hexagonal ReIr₃ in P6₃/mmc, (0001) surface plane, slab: large
functional: DFT (r2SCAN)
H₂O adsorption energy (r2SCAN): -0.87 eV
NH₃ adsorption energy (r2SCAN): -1.49 eV
r2SCAN adsorption energy difference (H₂O minus NH₃): 0.62 eV

monoclinic Li₂Al₂W₃TeO₁₆ in P2
functional: r2SCAN, harmonic
r2SCAN frequency of the lowest optical mode at Γ (negative values denote imaginary frequencies): 78 cm-1
frequency of the top phonon branch at Γ at the r2SCAN level, ignoring LO-TO splitting: 938 cm-1
lowest r2SCAN vibrational frequency among modes that double the unit cell (negative for an imaginary mode): 40 cm-1
most negative vibrational frequency with the r2SCAN meta-GGA (0 if all frequencies are real): 0 cm-1
highest phonon frequency calculated with r2SCAN: 958 cm-1
average phonon frequency (r2SCAN): 431 cm-1

tetragonal NbV₃O₁₀ in P4̄m2
functional: r2SCAN+rVV10
volume per atom: 12.8 A^3/atom

monoclinic In₂₃CmAs₈Se₂₄ in Cm
functional: r2SCAN+rVV10
remark: the magnetic order is undecided
largest atom-resolved magnetic moment: 6.69 μ_B
spontaneous magnetization: 0.05 T
energy gain of the FM state over the most stable alternative spin configuration: 0.0 meV per magnetic atom

CuGeO3 in C2/m
functional: r2SCAN+U+rVV10
largest atom-resolved magnetic moment: 0.74 μ_B
spontaneous magnetization: 0.00 T
energy gain of the FM state over the most stable alternative spin configuration: -13 meV per magnetic atom

monoclinic HfSn₃O₈ in P2/m, (201) surface plane
functional: DFT (r2SCAN)
specific surface energy: 1.43 J m⁻²

rhombohedral YZnAsO in R3̄m
functional: the study of doping limits (r2SCAN+rVV10, against HSE06's band edges)
lowest Fermi level attainable by p-type doping, referenced to the VBM: -1.07 eV
n-type doping limit below the conduction band minimum: 0.63 eV

orthorhombic AgAlSnSe₄ in Imma, (100) surface plane
functional: DFT (r2SCAN)
VBM depth below vacuum: 5.56 eV

rhombohedral MgSc₂Se₄ in R3m
functional: r2SCAN+rVV10
crystallographic density Dx: 4.11 g/cc
cohesive energy: 4.77 eV per atom

monoclinic Hf₂ON₂ in C2/c
functional: DFT (r2SCAN)
net magnetic moment μ: 0.00 μB/atom

tetragonal CsLaIr₄Si₄ in P4/mmm
functional: DFT (r2SCAN)
volume per atom: 21.1 A^3/atom

Mg4Ag3Tl in P4/mmm
functional: DFT (r2SCAN)
bulk elastic modulus: 58 GPa